Calculated properties

## rhombohedral CsK(ClO4)2 (R-3m)
r2SCAN meta-GGA results
mean phonon frequency (Cs): 53 cm-1
mean phonon frequency (K): 116 cm-1
mean phonon frequency (Cl): 646 cm-1
mean phonon frequency (O): 473 cm-1

## RhTe (P63/mmc)
r2SCAN meta-GGA results
mean phonon frequency (Rh): 116 cm-1
mean phonon frequency (Te): 126 cm-1

## orthorhombic Nb14S5 (Pnma)
r2SCAN meta-GGA results
mean phonon frequency (Nb): 176 cm-1
mean phonon frequency (S): 312 cm-1

## ekanite (Ca2ThSi8O20)
r2SCAN meta-GGA results
mean phonon frequency (Ca): 213 cm-1
mean phonon frequency (Th): 132 cm-1
mean phonon frequency (Si): 605 cm-1
mean phonon frequency (O): 505 cm-1

## rhombohedral SbSiSe3 (R-3)
r2SCAN+rVV10 results
mean phonon frequency (Sb): 96 cm-1
mean phonon frequency (Si): 359 cm-1
mean phonon frequency (Se): 129 cm-1

## rhombohedral LaNiO3
r2SCAN+U results
mean phonon frequency (La): 126 cm-1
mean phonon frequency (Ni): 296 cm-1
mean phonon frequency (O): 352 cm-1

## orthorhombic ZnAlCrO4 (Imma)
r2SCAN+U results
mean phonon frequency (Zn): 196 cm-1
mean phonon frequency (Al): 418 cm-1
mean phonon frequency (Cr): 337 cm-1
mean phonon frequency (O): 511 cm-1

## triclinic Gd4Zr3O12 (P-1)
r2SCAN meta-GGA results
mean phonon frequency (Gd): 142 cm-1
mean phonon frequency (Zr): 224 cm-1
mean phonon frequency (O): 413 cm-1

## Ba3CaSn2 (Ibam)
r2SCAN meta-GGA results
mean phonon frequency (Ba): 66 cm-1
mean phonon frequency (Ca): 147 cm-1
mean phonon frequency (Sn): 84 cm-1

## tetragonal TiBe12
r2SCAN meta-GGA results
mean phonon frequency (Ti): 260 cm-1
mean phonon frequency (Be): 517 cm-1

## rhombohedral Sr6N2Te3 (R-3c)
r2SCAN+rVV10 results
mean phonon frequency (Sr): 118 cm-1
mean phonon frequency (N): 343 cm-1
mean phonon frequency (Te): 88 cm-1

## hexagonal Zr2Fe3Ge (P6_3/mmc)
r2SCAN meta-GGA results
mean phonon frequency (Zr): 162 cm-1
mean phonon frequency (Fe): 214 cm-1
mean phonon frequency (Ge): 184 cm-1

## orthorhombic PbUO4 (Pbcm)
r2SCAN meta-GGA results
mean phonon frequency (Pb): 65 cm-1
mean phonon frequency (U): 158 cm-1
mean phonon frequency (O): 342 cm-1

## AuIrS2 (P63/mmc)
r2SCAN meta-GGA results
mean phonon frequency (Au): 79 cm-1
mean phonon frequency (Ir): 165 cm-1
mean phonon frequency (S): 361 cm-1

## cubic La3Bi5O12 (I-43m)
r2SCAN meta-GGA results
mean phonon frequency (La): 133 cm-1
mean phonon frequency (Bi): 115 cm-1
mean phonon frequency (O): 362 cm-1

## monoclinic Mg2ZnTe3 (Cc)
r2SCAN+rVV10 results
mean phonon frequency (Mg): 230 cm-1
mean phonon frequency (Zn): 134 cm-1
mean phonon frequency (Te): 101 cm-1

## hexagonal NiSe (P63/mmc)
r2SCAN meta-GGA results
mean phonon frequency (Ni): 156 cm-1
mean phonon frequency (Se): 153 cm-1

## Sr(N3)2 (Fddd)
r2SCAN meta-GGA results
mean phonon frequency (Sr): 126 cm-1
mean phonon frequency (N): 640 cm-1

## monoclinic K2Ag4S3 (C2/m)
r2SCAN meta-GGA results
mean phonon frequency (K): 112 cm-1
mean phonon frequency (Ag): 76 cm-1
mean phonon frequency (S): 193 cm-1

## orthorhombic Ba4GaTaO8 (Cmmm)
r2SCAN meta-GGA results
mean phonon frequency (Ba): 111 cm-1
mean phonon frequency (Ga): 205 cm-1
mean phonon frequency (Ta): 182 cm-1
mean phonon frequency (O): 371 cm-1

## orthorhombic NbFeAs (Pnma)
r2SCAN meta-GGA results
mean phonon frequency (Nb): 156 cm-1
mean phonon frequency (Fe): 186 cm-1
mean phonon frequency (As): 205 cm-1

## Ca3TeO6 (R-3)
r2SCAN meta-GGA results
mean phonon frequency (Ca): 220 cm-1
mean phonon frequency (Te): 263 cm-1
mean phonon frequency (O): 424 cm-1

## monoclinic RbLu(SO4)2 (P2/c)
r2SCAN meta-GGA results
mean phonon frequency (Rb): 78 cm-1
mean phonon frequency (Lu): 130 cm-1
mean phonon frequency (S): 690 cm-1
mean phonon frequency (O): 512 cm-1

## orthorhombic Ba2ZnP2 (Ibam)
r2SCAN+rVV10 results
mean phonon frequency (Ba): 83 cm-1
mean phonon frequency (Zn): 143 cm-1
mean phonon frequency (P): 207 cm-1

## rhombohedral LiYS2 (R-3m)
r2SCAN meta-GGA results
mean phonon frequency (Li): 189 cm-1
mean phonon frequency (Y): 151 cm-1
mean phonon frequency (S): 225 cm-1

## triclinic Cu2PdO4 (P-1)
r2SCAN meta-GGA results
mean phonon frequency: 343 cm-1
Debye temperature of the mean phonon frequency: 658 K
widest phonon gap: 0 cm-1
zero point energy: 63.8 meV/atom
isochoric specific heat at 298 K: 0.459 J/(g K)

## sulvanite-type Cu3VTe4
r2SCAN+rVV10 results
mean phonon frequency (Cu): 149 cm-1
mean phonon frequency (V): 261 cm-1
mean phonon frequency (Te): 122 cm-1

## K4U3MoO12 (I4/mmm)
r2SCAN+U results
mean phonon frequency (K): 128 cm-1
mean phonon frequency (U): 173 cm-1
mean phonon frequency (Mo): 195 cm-1
mean phonon frequency (O): 333 cm-1

## avogadrite (KBF4)
r2SCAN meta-GGA results
mean phonon frequency (K): 120 cm-1
mean phonon frequency (B): 911 cm-1
mean phonon frequency (F): 342 cm-1

## orthorhombic Sr2Fe3O3Se2 (Pbam)
r2SCAN meta-GGA results
mean phonon frequency (Sr): 128 cm-1
mean phonon frequency (Fe): 169 cm-1
mean phonon frequency (O): 348 cm-1
mean phonon frequency (Se): 141 cm-1

## tetragonal TaAs (I4_1md)
r2SCAN meta-GGA results
mean phonon frequency (Ta): 146 cm-1
mean phonon frequency (As): 224 cm-1

## SrGa2O4 (P21/c)
r2SCAN meta-GGA results
mean phonon frequency (Sr): 130 cm-1
mean phonon frequency (Ga): 253 cm-1
mean phonon frequency (O): 445 cm-1